Computed values

formula; space group; case; theory; remark; result
AlGa2PAs2; P3m1; Te substituting for As (next to 4 Ga), 1 in every 8 substituted; r²SCAN; doubtful; energy of substitution 1.32 eV
VMoS4; P-6m2; Cl substituting for S (next to 3 Mo), 1 in every 16 substituted; PBE+D3(BJ); -; energy of substitution 0.61 eV
ordered Zr0.5Ti0.5N(001) surface; Pmmn; 12.4 Å thick film; r2SCAN+rVV10; doubtful: it includes the strain energy of another functional's geometry; surface energy 3.18 J m-2
1T-HfS2; -; two-dimensional structure, 3-layer-thick film; HSE06; -; electron affinity χ 5.02 eV
Ta3Ge2Si4; C2; neutral Ge-on-Si antisite (next to 2 Ge, 7 Si and 5 Ta), 27-atom cell; GGA-PBE; -; "average displacement of first-nearest-neighbor atoms away from the defect site 0.016 Å; maximum atomic displacement in the host lattice 0.035 Å"
TiZrHfGeO8; P222; -; GGA-PBEsol; -; volume 10.3 A^3/atom
Cu2SO4; Fddd; two-dimensional structure, 2-layer-thick film; rVV10; -; ionisation energy 5.45 eV
Al5Cu; -; film with its surfaces parallel to the (001) planes, thickness ≈ 13 Å, indexed as {111} in the underlying cubic cell, Mg substituted for the outermost Al; GGA-PBE; doubtful; density of electronic states g(E) within roughly 0.2 eV on either side of the Fermi level 0.361 states/eV per atom
TiTaW2; P-3m1; -; MS2; -; density of electronic states g(E) within roughly 0.4 eV on either side of the Fermi level 1.011 states/eV per atom
ZnGeO3; C2/c; -; GGA-PBE; doubtful; m_h* (harmonic average over directions) 6.088 m0
Hf2SiGeO8; Cmmm; -; HSE06@PBE; -; calculated energy gap 3.47 eV
ordered In0.5Ga0.25Al0.25As(010) surface; Cm; 4.2 Å thick film; HSE06@PBE; -; electron affinity χ 3.39 eV